With PET-OMat-S (machine-learned potential), we obtain for Pb substituting for Mn in MnCo2Al (space group Fm-3m) (1 in 8) a substitutional energy of 2.60 eV.
Calculations on a substitutional In impurity at the Ge site (4-fold site) in Ge2TeS2 (space group Cc, No. 9) (1 in 12) with r2SCAN meta-GGA yield a substitutional energy of -0.05 eV.
With r2SCAN meta-GGA, we obtain for a substitutional N impurity at the O site (site 4 of 4) in MgO8Cl2 (space group P2_1/c, No. 14) (1 in 32) a substitutional energy of 4.51 eV.
Calculations on a substitutional Ni impurity at the Nb site in fergusonite yttrium niobate (space group C2/c, No. 15) (1 in 4) with GGA-PBEsol yield a substitutional energy of 10.09 eV.
Calculations on Cl substituting for S in CdHg3STe3 (space group Amm2) (1 in 4) with HSE06 hybrid DFT yield a substitutional energy of -0.09 eV.
Calculations on Se substituting for Mg (site 2 of 2) in Mg3V2O8 (space group Cmce) (1 in 6) with r2SCAN meta-GGA yield a substitutional energy of 8.07 eV.
With PET-MAD-S 1.6 (machine-learned potential), we obtain for a substitutional Hf impurity at the Nb site in Ti2NbSn (space group P4_2/mmc, No. 131) (1 in 8) a substitutional energy of 0.04 eV.
With GGA-PBEsol, we obtain for a substitutional Ta impurity at the Sn site in cobalt distannide (CoSn2) (space group I4/mcm, No. 140) (1 in 16) a substitutional energy of 0.48 eV.
With HSE06 hybrid DFT, we obtain for Li substituting for Pd in Ti6PdAu (space group Pm-3) (1 in 4) (remark: doubtful: it includes the strain energy of another functional's geometry) a substitutional energy of 3.00 eV.
Calculations on a substitutional O impurity at the C site in AlNbCN (space group P3m1, No. 156) (1 in 9) with GGA-PBEsol yield a substitutional energy of -4.45 eV.
Calculations on Si substituting for Ga in Mg4Au3Ga (space group P4/mmm) (1 in 4) with HSE06 hybrid DFT (remark: doubtful: it includes the strain energy of another functional's geometry) yield a substitutional energy of 0.83 eV.
Calculations on a substitutional Cu impurity at the Fe site in WFePd6 (space group P4/mmm, No. 123) (1 in 4) with r2SCAN+rVV10 yield a substitutional energy of -0.58 eV.